Computed values

1. amorphous Al2O3/amorphous In3GaZn2O8 heterostructure, O atom (bonded to 1 Sn at 2.11 Å and 2 In at 2.15 to 2.22 Å; bonded to the added Sn; 6.7 Å into the amorphous In3GaZn2O8 from the interface) at Sn on In's site with added H (charge +2; 7.1 Å into the amorphous In3GaZn2O8 from the interface) in a stack: PBEsol ΔSCF on HSE06 geometries (remark: atoms' shifts narrowly missed their lab check; one small model of the interface) ΔE_B(O 1s) relative to the same atom in the defect-free system 0.96 eV, initial-state component of the O 1s CLS vs. the same atom in the defect-free cell 0.94 eV, ΔE_B^final(O 1s), screening term only, vs. the same atom without the defect 0.02 eV
2. In-Ga-O in the amorphous phase (In:Ga at. ratio 1:2), O atom (bonded to 3 Ga; 2.44 Å from the defect) at an O vacancy holding two H (charge +2; as one H on metal and a hydroxyl; the missing O was bonded to 4 Ga; nearest metals Ga at 1.8 Å, Ga at 2.0 Å, Ga at 2.2 Å, Ga at 2.2 Å and Ga at 3.3 Å): LAK on r²SCAN geometries (remark: such values missed their lab check; a learned potential made the glass) ¹⁷O quadrupole coupling constant (C_Q) 5.05 MHz
3. amorphous InGaZnO4 of low density (5.24 g/cm³), Ga atom (neighbours O at 1.83, 1.83, 1.86 and 1.88 Å; nearest metal Ga at 2.97 Å; 3.51 Å from the defect) at interstitial H (charge +1; as a hydroxyl; nearest metals In at 2.6 Å, Zn at 2.6 Å, Ga at 2.7 Å, In at 2.8 Å and Zn at 2.8 Å): LAK ΔSCF on r²SCAN geometries (remark: not checked against measurements; a learned potential made the glass; without the cell's charged background, about 0.2 eV higher per unit of positive charge) core-electron binding energy shift ΔCEBE of Ga 2p from the Ga mean in the defect-free film 0.15 eV
4. gaseous PdF3, name: palladium trifluoride: ωB97M-V//ωB97X-D3(BJ) (remark: not checked against measurements; a ground state's spin is unsure) AIE 12.55 eV
5. individual Cu ad-atom on Cu(111) whose topmost layer has one in four atoms replaced by Co: GGA-PBEsol (remark: the added element's arrangement is assumed) distance to the closest Cu atom at the transition state for the easiest surface hop 2.29 Å, perpendicular height at the transition state for the most favourable hop, referenced to the clean surface's highest atom 1.77 Å, atoms-in-molecules (AIM) charge at the saddle point of the minimum-barrier hop 0.05 e, abs(μ_spin) on the adatom (Hirshfeld, easiest-hop saddle) 0.00 μB
6. bare Ru(0001) surface, Cl atom (in ClSi; bonded to Si) of reacted SiH3Cl (split into ClSi (on Ru) and 3 × H (on Ru)), coverage 0.99 per nm²: r²SCAN ΔSCF on r²SCAN+rVV10 geometries (remark: not checked against measurements; other products may be lower) ΔBE(Cl 2p3/2) vs. Cl bonded to Si in SiH3Cl(g) (adsorbate-free surface work function Φ added) -2.07 eV, initial-state part of BE(Cl 2p3/2) + Φ(adsorbate-free surface) − BE(2p3/2 of Si-bonded Cl in SiH3Cl gas) 0.58 eV, final-state effect on the Cl 2p3/2 core-electron binding energy shift from Cl bonded to Si in gaseous SiH3Cl, with energy scales aligned by adding the adsorbate-free surface's work function -2.65 eV
7. a Ga dangling bond (backed by two As and one O) near the interface of Al2O3 on Ga-terminated GaAs(001), 0.8 Å into the GaAs from interface 1, the upper cation-terminated (001) face of GaAs against Al2O3, total charge 0, reaction: Ga-H + HF → Ga-F + H2: r2SCAN meta-GGA (remark: one path at one site in one model; the start is hardly a minimum; not checked against measurements) energy of the reaction's starting structure, taking the isolated uncharged passivated site plus HF in vacuum as zero 0.78 eV
8. trisilylamine adsorbed on bare Cu2O(111), coverage 0.81 per nm², reacted: split into Si3NH8 (on Cu and O) and H (on Cu), 1 Si-H bond opened: ωB97M-V//r²SCAN+rVV10 (remark: not checked against measurements; the surface is metastable, as it has a lower form; other products may be lower) E_ads for reactive adsorption from the gas phase (negative if exothermic) -3.29 eV
9. CsCl-type AlIr: r²SCAN + Boltzmann transport (remark: this method missed its lab check) electron mean free path at 295 K, ρλ/ρ_ph 76.3 nm, current-weighted average mean free path of electrons at 295 K 128 nm
10. gas-phase dissociative electron attachment e⁻ + P(tBu)Cl2 → PCl2 + tBu⁻: CCSD(T)//ωB97X-D3(BJ) (remark: not checked against measurements) thermodynamic threshold (T = 0 K) 2.86 eV
11. Rh in Fm-3m, free-standing 0.67 nm thick (110) film, 5 atomic layers: r2SCAN meta-GGA (remark: not checked against measurements; magnetic here, unlike the bulk, perhaps spuriously) excess energy with respect to bulk at 0 K 0.650 eV atom⁻¹, excess energy per unit nominal surface area at 0 K 2.54 J/m²
12. atomic hydrogen occupying a subsurface interstice of cobalt/silicon-terminated CoSi2(110), 1.2 H atoms/nm², most stable site up to 2.15 Å deep: rev-vdW-DF2 (remark: this method missed its lab check on pure metals) ΔE_abs for ½ H2(g) → H(abs) (exothermic negative) 0.76 eV, energy relative to the adsorbed state H* 1.00 eV
13. HCOO on O/Mo(110) at an O precoverage of 6.2 atoms/nm², 1.12 nm² cell: optB88-vdW//rev-vdW-DF2 (remark: the same calculation in rev-vdW-DF2 missed its lab check on clean surfaces) formation energy referenced to gas-phase H2O, CH4 and H2 0.04 eV, change in E_ads with respect to the pristine surface (positive = less strongly bound) 0.30 eV
14. amorphous Si3N4 with 4.3 NH2 and 4.3 NH per nm², MoO2Cl2 adsorbed on a full inhibitor layer of benzenethiol (bound by PhSH + NH2* → C6H5S* + NH3; 3.4 per nm²), 1.16 nm² cell: ωB97M-V//r²SCAN+rVV10 (remark: not checked against measurements; one patch of a glass that a learned potential made; the slab has a lower form) molecular ΔE_ads (negative for binding) -0.66 eV
15. reaction Al(N(CH3)2)3* + Co(tmeda)Cl2* → Al(N(CH3)2)3Cl* + Co(tmeda)Cl* on Al/Co-terminated CoAl(110), tmeda: tetramethylethylenediamine: harmonic transition-state theory on RPBE//rev-vdW-DF2 (remark: may include the slab's own magnetism; close to its periodic image, so may depend on the cell's size; the barrier may be far too high, as the path may not begin at the reactant's lowest pose; no saddle, as the path falls straight to the products) log10(k_f/s⁻¹) at 200 °C, per site at unit coverages -6.9, log10(k_f/s⁻¹) at 300 °C, per site at unit coverages -3.9, log10(k_f/s⁻¹) at 400 °C, per site at unit coverages -1.7, log10 of the reverse rate coefficient in s⁻¹ per surface site at 300 °C, for unit coverages of the reacting species -0.5
16. SiCl4 adsorbed on fluorinated bixbyite Y2O3(111), with 9.3 F per nm², coverage 0.52 per nm², intact: r²SCAN+rVV10 (remark: partly dissociated, with a bond stretched by over 18%; one of several forms of this termination) shortest Cl-Y bond length between adsorbate and surface 2.74 Å, shortest Si-O bond length between adsorbate and surface 1.62 Å, largest-magnitude change in Si-Cl bond length on adsorption (signed) 0.390 Å